DFT results

According to transition-state theory on optB88-vdW//r2SCAN+rVV10, the reaction N-H* + WCl5 → N-WCl4* + HCl on a-Si3N4 surface bearing 4.3 NH2 groups and 4.3 NH groups per nm² (at a gas pressure of 10 Pa, in a 1.16 nm² simulation cell) (remark: r2SCAN+rVV10 missed its lab check on sticking probabilities; includes a surface proton's move; its edge-sharing tetrahedra may be unusually reactive; one patch of a glass that a learned potential made; other bonds change too; the slab has a lower form) has a log10(net TOF / s⁻¹) at 150 °C, without competing reactions of 3.8, a log10(net TOF / s⁻¹) at 250 °C, without competing reactions of 4.1, a log10(net TOF / s⁻¹) at 350 °C, without competing reactions of 4.0 and a log10(net TOF / s⁻¹) at 450 °C, without competing reactions of 4.0.
At the transition-state theory on optB88-vdW//r2SCAN+rVV10 level, the reaction [C4H9N]H* + Hf(NMe2)4 → [C4H9N]Hf(NMe2)3* + HNMe2 (Hf(NMe2)4 = tetrakis(dimethylamido)hafnium) at a full inhibitor layer of butylamine (bound by BuNH2 + OH* → C4H10N* + H2O; 4.2 per nm²) on amorphous HfO2 film surface with an areal OH density of 6.7/nm² (at a gas pressure of 10 Pa, in a 1.19 nm² simulation cell) (remark: not checked against measurements; one patch of a glass that a learned potential made; with estimated vibrations) shows a log10 of the rate constant from the adsorbed state in s⁻¹ at 250 °C of -16.0.
At the r2SCAN+rVV10 level, a shorted FeCAP made of (001)-oriented Pca21 Hf0.5Zr0.5O2 and (0001)-oriented, nitrogen-terminated MoN electrodes (t_FE = 8 cation layers, ordered alloy, MoN (NiAs type) strained to match the FE, single domain, abrupt electrode/FE interfaces, P = 0 for cubic fluorite) (remark: not checked against measurements) shows a mean bulk cation–anion polar displacement along the out-of-plane direction of 0.29 angstrom.
At the rev-vdW-DF2 level, the reaction Me-amd* → CH3NC(CH3)NCH2* + H* on Ni/Si-terminated NiSi(111) (Me-amd: N,N'-dimethylacetamidinate) (remark: this method missed its lab check) shows an E_a from the adsorbed reactant of 1.38 eV.